Task: estimate the r2SCAN result for orthorhombic BaSrCuGe3 (Fmmm, orthorhombic).
Answer: nearest-neighbour bond length d(Cu–Ge) 2.36 Å, nearest-neighbour bond length d(Sr–Ge) 3.41 Å and nearest-neighbour bond length d(Ba–Ge) 3.46 Å

Task: estimate the r2SCAN+rVV10 result for orthorhombic NaAuNpTe3 (Cmcm, orthorhombic).
Answer: nearest-neighbour bond length d(Au–Te) 2.73 Å, nearest-neighbour bond length d(Np–Te) 3.07 Å and nearest-neighbour bond length d(Na–Te) 3.29 Å

Task: estimate the r2SCAN result for cubic Rb4BaU3O12 (Im-3m, cubic).
Answer: nearest-neighbour bond length d(U–O) 1.91 Å, nearest-neighbour bond length d(Ba–O) 2.54 Å and nearest-neighbour bond length d(Rb–O) 3.14 Å

Task: estimate the r2SCAN result for tetragonal Pt5CuP (P4/mmm, tetragonal).
Answer: nearest-neighbour bond length d(Pt–P) 2.43 Å and nearest-neighbour bond length d(Pt–Cu) 2.74 Å

Task: estimate the r2SCAN+U+rVV10 result for monoclinic SrAgFe2Cl8 (C2/m, monoclinic).
Answer: nearest-neighbour bond length d(Fe–Cl) 2.18 Å, nearest-neighbour bond length d(Ag–Cl) 2.49 Å and nearest-neighbour bond length d(Sr–Cl) 2.80 Å

Q: What does r2SCAN give for trigonal BaAcPuO6 (P-31c, trigonal)?
A: The nearest-neighbour bond length d(Pu–O) is 2.00 Å, the nearest-neighbour bond length d(Ac–O) is 2.51 Å and the nearest-neighbour bond length d(Ba–O) is 2.72 Å.

Task: estimate the r2SCAN result for orthorhombic Hf2Fe2Zn (Immm, orthorhombic).
Answer: shortest Fe–Fe distance 2.23 Å, nearest-neighbour bond length d(Fe–Zn) 2.51 Å and nearest-neighbour bond length d(Hf–Fe) 2.72 Å

Task: estimate the r2SCAN result for hexagonal Y3RhPt2Zn3 (P-62m, hexagonal).
Answer: nearest-neighbour bond length d(Rh–Zn) 2.61 Å, nearest-neighbour bond length d(Pt–Zn) 2.78 Å and nearest-neighbour bond length d(Y–Rh) 2.89 Å

Task: estimate the r2SCAN+rVV10 result for tetragonal Sr5OS4 (I4, tetragonal).
Answer: nearest-neighbour bond length d(Sr–O) 2.47 Å and nearest-neighbour bond length d(Sr–S) 2.91 Å

Task: estimate the r2SCAN+U result for tetragonal BiMnCrO6 (P42nm, tetragonal).
Answer: nearest-neighbour bond length d(Mn–O) 1.89 Å, nearest-neighbour bond length d(Cr–O) 1.97 Å and nearest-neighbour bond length d(Bi–O) 2.09 Å

Task: estimate the r2SCAN result for Ba2PdAu (P4/mmm).
Answer: nearest-neighbour bond length d(Ba–Pd) 3.36 Å and nearest-neighbour bond length d(Ba–Au) 3.44 Å

Q: What does r2SCAN give for VMnAs2 (Pmc21)?
A: The nearest-neighbour bond length d(Mn–As) is 2.51 Å and the nearest-neighbour bond length d(V–As) is 2.53 Å.

Q: What does r2SCAN give for orthorhombic Ca2PtSi (Amm2, orthorhombic)?
A: The nearest-neighbour bond length d(Pt–Si) is 2.36 Å, the nearest-neighbour bond length d(Ca–Si) is 2.98 Å and the nearest-neighbour bond length d(Ca–Pt) is 3.01 Å.

Task: estimate the r2SCAN+rVV10 result for triclinic C6H22BiCl6N3O (P-1, triclinic).
Answer: nearest-neighbour bond length d(H–O) 0.97 Å, nearest-neighbour bond length d(N–H) 1.02 Å, nearest-neighbour bond length d(H–C) 1.09 Å, nearest-neighbour bond length d(H–Cl) 2.17 Å and nearest-neighbour bond length d(Bi–Cl) 2.71 Å

Task: estimate the r2SCAN result for orthorhombic LiRhGeO4 (Imma, orthorhombic).
Answer: nearest-neighbour bond length d(Ge–O) 1.88 Å, nearest-neighbour bond length d(Li–O) 1.97 Å and nearest-neighbour bond length d(Rh–O) 2.04 Å

Task: estimate the r2SCAN result for orthorhombic YbRu2Al10 (Cmcm, orthorhombic).
Answer: nearest-neighbour bond length d(Ru–Al) 2.55 Å, shortest Al–Al distance 2.61 Å and nearest-neighbour bond length d(Yb–Al) 3.15 Å

Task: estimate the r2SCAN result for monoclinic MnPd3Au (C2/c, monoclinic).
Answer: nearest-neighbour bond length d(Mn–Pd) 2.75 Å and nearest-neighbour bond length d(Pd–Au) 2.77 Å

Q: What does r2SCAN give for Sc6IrAg5 (Cmmm)?
A: The nearest-neighbour bond length d(Sc–Ir) is 2.81 Å and the nearest-neighbour bond length d(Sc–Ag) is 2.87 Å.

Q: What does r2SCAN give for orthorhombic BaPb2HgF8 (Pmmm, orthorhombic)?
A: The nearest-neighbour bond length d(Hg–F) is 2.38 Å, the nearest-neighbour bond length d(Pb–F) is 2.49 Å and the nearest-neighbour bond length d(Ba–F) is 2.61 Å.

Q: What does r2SCAN+U+rVV10 give for monoclinic KTl2NiBr6 (P21/c, monoclinic)?
A: The nearest-neighbour bond length d(Ni–Br) is 2.53 Å, the nearest-neighbour bond length d(Tl–Br) is 3.05 Å and the nearest-neighbour bond length d(K–Br) is 3.14 Å.

Task: estimate the r2SCAN result for monoclinic Ca3Zr2SnN6 (C2/m, monoclinic).
Answer: nearest-neighbour bond length d(Zr–N) 2.25 Å, nearest-neighbour bond length d(Sn–N) 2.29 Å and nearest-neighbour bond length d(Ca–N) 2.46 Å

Q: What does r2SCAN give for tetragonal ordered Mg0.5Zn0.5Zr3 (P4/mmm, tetragonal)?
A: The nearest-neighbour bond length d(Zr–Zn) is 3.07 Å, the shortest Zr–Zr distance is 3.07 Å and the nearest-neighbour bond length d(Mg–Zr) is 3.12 Å.

Q: What does r2SCAN give for NbNiCu (Imm2)?
A: The nearest-neighbour bond length d(Nb–Cu) is 2.59 Å and the nearest-neighbour bond length d(Ni–Cu) is 2.59 Å.

Q: What does r2SCAN+rVV10 give for monoclinic Na2Ga2Te3 (C2/m, monoclinic)?
A: The shortest Ga–Ga distance is 2.41 Å, the nearest-neighbour bond length d(Ga–Te) is 2.66 Å and the nearest-neighbour bond length d(Na–Te) is 3.22 Å.

Task: estimate the r2SCAN result for orthorhombic CaLaPdCu (Amm2, orthorhombic).
Answer: nearest-neighbour bond length d(Pd–Cu) 2.71 Å, nearest-neighbour bond length d(La–Cu) 3.05 Å and nearest-neighbour bond length d(Ca–Cu) 3.08 Å

Task: estimate the r2SCAN result for tetragonal Ba2NiCuN (P4/mmm, tetragonal).
Answer: nearest-neighbour bond length d(Ni–N) 1.78 Å, nearest-neighbour bond length d(Ba–N) 2.85 Å and nearest-neighbour bond length d(Ba–Cu) 3.36 Å

Q: What does r2SCAN give for orthorhombic Na2Tl (C2221, orthorhombic)?
A: The nearest-neighbour bond length d(Na–Tl) is 3.16 Å, the shortest Tl–Tl distance is 3.19 Å and the shortest Na–Na distance is 3.28 Å.

Task: estimate the r2SCAN+rVV10 result for rhombohedral TlInAl2Br8 (R-3, rhombohedral).
Answer: nearest-neighbour bond length d(Al–Br) 2.29 Å, nearest-neighbour bond length d(In–Br) 3.33 Å and nearest-neighbour bond length d(Tl–Br) 3.55 Å

Task: estimate the r2SCAN result for hexagonal Fe3InSn5 (P6/mmm, hexagonal).
Answer: shortest Fe–Fe distance 2.61 Å, nearest-neighbour bond length d(Fe–Sn) 2.61 Å and nearest-neighbour bond length d(In–Sn) 3.57 Å

Q: What does r2SCAN give for cubic Pr3Tl (Pm-3m, cubic)?
A: The shortest Pr–Pr distance is 3.56 Å and the nearest-neighbour bond length d(Pr–Tl) is 3.56 Å.

Q: What does r2SCAN give for monoclinic La2Cu2Zn (C2/c, monoclinic)?
A: The shortest Cu–Cu distance is 2.52 Å, the nearest-neighbour bond length d(Cu–Zn) is 2.69 Å and the nearest-neighbour bond length d(La–Cu) is 2.97 Å.

Q: What does r2SCAN+rVV10 give for trigonal ordered Hg1.5Cd1.5PCl3 (P-3m1, trigonal)?
A: The nearest-neighbour bond length d(Hg–P) is 2.41 Å, the nearest-neighbour bond length d(Cd–P) is 2.51 Å and the nearest-neighbour bond length d(Cd–Cl) is 2.58 Å.